Calculated properties

Calculations on a neutral magnesium-on-ruthenium antisite defect in Ru2MgGe2 in P4/mbm, No. 127 (30-atom cell, from the pure elements) with optB88-vdW (remark: doubtful: it includes the strain energy of another functional's geometry) yield a formation energy of 1.17 eV.
Calculations on åkermanite-type CuSr2Si2O7 with Hartree-Fock (remark: doubtful) yield a computed largest energy gap near the Fermi level of 13.94 eV.
Calculations on a neutral sulfur-on-selenium antisite defect (site 3 of 3) in ZrHfSSe3 in P-3m1, No. 164 (48-atom cell) with r²SCAN+D3(BJ) yield a mean radial shift ⟨Δr⟩ of the defect's first neighbours (negative if inward) of -0.027 Å and a largest displacement of a host atom of 0.029 Å.
With PBEsol, we obtain for a NbTiGe2Si2(100) slab in C2, No. 5 (8.5 Å film) a γ_surf of 1.92 J/m2.
Calculations on a neutral sulfur vacancy (next to 2 In and 1 Sc) in a sheet of InScS3 (20-atom cell) with r²SCAN (remark: doubtful) yield an electron affinity of 4.93 eV.
Calculations on a CuSr2P2O8(001) slab in C2/m, No. 12 (6.3 Å film) with HSE06 (remark: not the ground state) yield a computed band gap of 3.68 eV.
With r²SCAN, we obtain for a ReAcMgO6(11-20) slab in P312, No. 149 (5.2 Å film) a computed band gap of 1.88 eV.
With HISS, we obtain for Pd2ZrO6 in P-31m, No. 162 a computed band gap of 3.73 eV.